Calculations on RbSe (P-62m) with r²SCAN+rVV10 yield a lowest optical vibration of 40 cm⁻¹, a highest vibration at Γ, with the longitudinal shift of 268 cm⁻¹ and a total width of the hyperbolic ranges of 48 cm⁻¹.
As measured, UN (rock-salt, Fm-3m) has a formation enthalpy of -290.8 kJ/mol. Calculations on UN (R-3m) with DFT (r2SCAN) yield an energy of formation of -1.5 eV per atom.
Calculations on CsVB2O6 (Cc) with DFT (r2SCAN) yield an energy of formation of -2.5 eV per atom.
Calculations on PdGeS (R3) with DFT (r2SCAN) yield a net moment of 0.0 μB per atom.
Calculations on ScHfI6 (R3) with r²SCAN+rVV10 yield a density of 5.49 g/cm³, an energy above competing phases of 57 meV/atom, a cohesive energy of 3.60 eV/atom and a states at Fermi level of 0.69 per eV per atom.
With PBEsol against the same mixture, we obtain for YGeI (P-3m1) (compare: mixture) an energy in PBEsol above the mixture of its competing phases of 29 meV per atom.
Calculations on InSiHSe4 (P21) (element: Se) with DFT (r2SCAN) yield a mean screening shift of Se 3d5/2 of 0.69 eV.
Calculations on SrHfS3 (Pnma) with an optimally tuned hybrid (PBE-based) yield a tuned share of exact exchange at short range of 32.7 % and a spread of the Wannier function that it's tuned on of 2.36 Å².
Calculations on LiScHf2N4 (I-4m2) with DFT (r2SCAN) yield a calculated band gap of 0.0 eV.
Calculations on TiRu2Be (Fm-3m) with DFT-PBE yield a volume of 13 Å³ per atom.
Calculations on NbVB4 (Immm) with DFT-PBEsol yield a net moment of 0.0 μB per atom.
Calculations on K2Nb2Si3O12 (C2/c) with DFT (r2SCAN) yield an energy of formation of -2.9 eV per atom.
With DFT (r2SCAN), we obtain for KSnF3 (R3c) a net moment of 0.0 μB per atom.
With DFT-PBEsol, we obtain for BaMg2GeSi (I4mm) a phonon-limited resistivity at 300 K along the best direction of 42.48 μΩ cm, a ratio of the highest to the lowest resistivity by direction of 1.22, a phonon-limited resistivity at 77 K by Ziman's formula of 7.85 μΩ cm, a rise of the phonon-limited resistivity with temperature at 300 K of 0.36 % per K, a Drude lifetime of the electrons at 300 K of 16.1 fs and a plasma energy in PBEsol of 2.51 eV.
Calculations on Sc2TcIn (P4/mmm) with DFT (r2SCAN) yield a net moment of 0.0 μB per atom.
With DFT-PBEsol, we obtain for YRh6Si3B (P-6m2) an energy of formation of -0.9 eV per atom.
Calculations on ScGaAl2 (P4/mmm) with phonons alone in r²SCAN, at 300 K yield a mean free path of electrons at 300 K in r2SCAN of 18.0 nm.
Calculations on Na3SbSeS3 (R3m) with DFT (r2SCAN) yield an electronic permittivity of 4.55, a lowest optical vibration of 52 cm⁻¹, a highest vibration at Γ, with the longitudinal shift of 400 cm⁻¹ and a frequency of Na in step with its own copies of 127 cm⁻¹.
With hybrid DFT (HSE06), we obtain for Nd2TiS5 (Pbam) (remark: 4f levels left out) a calculated band gap of 0.3 eV.
With hybrid DFT (HSE06), we obtain for Cu3AuI4 (P-43m) a calculated band gap of 2.0 eV.
With r²SCAN+D4, we obtain for PtTa2Se6 (C2/m) a mean plasma frequency within the layers of 2.49 eV.
Calculations on KCuH2 (I-42d) with DFT (r2SCAN) yield an energy of formation of -0.2 eV per atom.
Calculations on Rb2K(TeO3)F (Cm) with DFT (LDA) yield a volume of 20 Å³ per atom.
Calculations on BaSrB4C4 (I422) with DFT (r2SCAN) yield an energy of formation of -0.3 eV per atom.